Simulation summary

With DFT (PBE), we obtain for FeCoPt2(110) surface (space group Pmmm) (6.6 Å film) (remark: doubtful: the reference from which the result counts may be unsound) a specific surface energy of 0.9 J/m2.

With LDA (VWN), we obtain for Au2AgSn(010) surface (space group Cmcm) (10.2 Å film) (remark: doubtful: it includes the strain energy of another functional's geometry) a specific surface energy of 0.7 J/m2.

With DFT (LDA), we obtain for Sc2AlN3(10-10) surface (space group P-3m1) (10.8 Å film) (remark: doubtful: it includes the strain energy of another functional's geometry) a specific surface energy of 3.3 J/m2.

Calculations on Ti2SiTe6(010) surface (space group C2/m) (5.4 Å film) with DFT (PBE) yield a specific surface energy of 0.5 J/m2.

Experiment gives Al2O3 (phase not stated) a mean surface energy of 0.905 J/m² (face). With rigid-ion Morse (force field), we obtain for θ-Al2O3(001) surface (space group C2/m) (16.4 Å film) a specific surface energy of 2.5 J/m2.

Calculations on Cd3S2Se(010) surface (space group Imm2) (12.6 Å film) with DFT (PBEsol) yield a specific surface energy of 0.4 J/m2.

With DFT (PBE), we obtain for the (11-20) surface of InAlPSb (space group R3m) (6.4 Å film) (remark: doubtful: it includes the strain energy of another functional's geometry) a specific surface energy of 0.6 J/m2.

With MACE-MPA-0 (machine-learned potential), we obtain for ordered Cd0.5Zn0.5Se(11-20) surface (space group R3m) (6.3 Å film) a specific surface energy of 0.3 J/m2.